DFT results

| Crystal | Space group | Case | Theory | Result |
|---|---|---|---|---|
| thortveitite-type Lu₂Si₂O₇ | - | Ag incorporated on the Si sublattice, on 1 of 6 sublattice sites | DFT (PBEsol) | total magnetization of the cell 1 μ_B; largest single-site spin moment (m_max) 0.385 μ_B |
| CaScSe₂ | R3̄m, #166 | - | PET-MAD-S 1.6 (machine-learned potential) | bulk elastic modulus 67 GPa |
| ordered CdSe₀.₆₂₅Te₀.₃₇₅ | Pm, #6 | - | DFT (r2SCAN) | calculated largest spacing between adjacent energy levels near the Fermi level 0.765 eV; calculated ε(lowest unoccupied) − ε(highest occupied) 0.765 eV |
| RhPt₄Al₅ (1 1 0) surface | P4/m, #83 | thickness t = 9.5 Å | DFT (r2SCAN) | E_vac − EF 4.54 eV |